First-principles data

We ran rev-vdW-DF2 on HfSnPtS6 (P3m1, #156) and found that its formation enthalpy is -0.90 eV/atom.
Experiment gives Mg2SiO4 (forsterite, Pnma) a formation enthalpy of -520.4 kcal/mol (298 K). We ran HSE06 on Mg2SiO4 (C2/m) (remark: doubtful: it includes the strain energy of another functional's geometry) and found that its formation enthalpy is -2.70 eV/atom.
When PdAu4 (Immm, #71) is calculated with r2SCAN+rVV10, the formation enthalpy is -0.07 eV/atom.
When RuAl5Cu2 (P-6m2, #187) is calculated with PET-OMat-S (machine-learned potential), the formation enthalpy is 0.09 eV/atom.
We ran optB86b-vdW on VIrGe (P-42m) (remark: doubtful: it includes the strain energy of another functional's geometry) and found that its formation enthalpy is -0.29 eV/atom.
We ran PET-OMAD-S (machine-learned potential) on Ga5Al3Sb8 (R3m, #160) and found that its formation enthalpy is -0.12 eV/atom.
When MgLaNi2Ga2 (P-3m1) is calculated with MACE-MPA-0 (machine-learned potential), the formation enthalpy is -0.49 eV/atom.
When C14H12N2O4 (P-1) is calculated with LDA (remark: doubtful: it includes the strain energy of another functional's geometry), the formation enthalpy is -0.37 eV/atom.
We ran PET-MAD-S 1.6 (machine-learned potential) on La2Mg5Si3 (P4mm, #99) and found that its formation enthalpy is -0.44 eV/atom.
When La2NSeF (C2/m, #12) is calculated with SG4 (remark: doubtful: it includes the strain energy of another functional's geometry), the formation enthalpy is -2.38 eV/atom.
When Ca3TiN3 (Cmcm, #63) is calculated with r2SCAN (remark: doubtful: it includes the strain energy of another functional's geometry), the formation enthalpy is -1.24 eV/atom.
When LiMgAsO4 (I-4) is calculated with TM, the formation enthalpy is -2.01 eV/atom.
When Cs3AsS4 (I-43m, #217) is calculated with PET-MAD-S 1.6 (machine-learned potential), the formation enthalpy is -1.04 eV/atom.
When Hf2Nb3N4 (P-3m1, #164) is calculated with PBEsol, the formation enthalpy is -1.43 eV/atom.
When Ni2V2Si3Ge (P4mm) is calculated with HSE06, the formation enthalpy is -0.24 eV/atom.
When HfW2TaC4 (C2/m) is calculated with RPA@r2SCAN, the formation enthalpy is -0.40 eV/atom.
We ran HSE06 on Ir3PtAl4 (R-3m) (remark: doubtful: it includes the strain energy of another functional's geometry) and found that its formation enthalpy is -1.09 eV/atom.
When Hg2Cd3S3Te2 (R3m, #160) is calculated with revTPSS (remark: doubtful: it includes the strain energy of another functional's geometry), the formation enthalpy is -0.29 eV/atom.
When MoAg (Pmma, #51) is calculated with HSE06 (remark: doubtful: it includes the strain energy of another functional's geometry), the formation enthalpy is 0.63 eV/atom.
We ran PET-OMat-S (machine-learned potential) on HfSnPt2S8 (C2/m) and found that its formation enthalpy is -0.63 eV/atom.
When CaFeNiSi2 (F222) is calculated with HSE06 (remark: doubtful: it includes the strain energy of another functional's geometry), the formation enthalpy is -0.30 eV/atom.
We ran PBEsol on RaSnH6 (R-3) and found that its formation enthalpy is -0.05 eV/atom.
We ran PBEsol on GaBiTe2 (R-3m, #166) and found that its formation enthalpy is -0.20 eV/atom.
When Al7P2AsSb4 (R3m, #160) is calculated with PET-OMAD-S (machine-learned potential), the formation enthalpy is -0.23 eV/atom.